* orthorhombic Ca2ZnAs2 (#36), at 300 kelvin: r2SCAN meta-GGA intragrain lattice thermal conductivity along a for a grain size of 100 nm 2.6 W/m·K, b-axis lattice thermal conductivity of a single 100 nm grain 1.2 W/m·K, c-axis lattice thermal conductivity of a single 100 nm grain 1.8 W/m·K
* monoclinic Cd2Si2AsP3 (#5), conduction-band electrons: r²SCAN+SOC absolute Seebeck coefficient S(T = 900 K) at doping level N = 1e+18 cm⁻³ -578 μV K⁻¹, absolute Seebeck coefficient S(T = 900 K) at doping level N = 1e+19 cm⁻³ -383 μV K⁻¹, absolute Seebeck coefficient S(T = 900 K) at doping level N = 1e+20 cm⁻³ -214 μV K⁻¹, absolute Seebeck coefficient S(T = 900 K) at doping level N = 1e+21 cm⁻³ -100 μV K⁻¹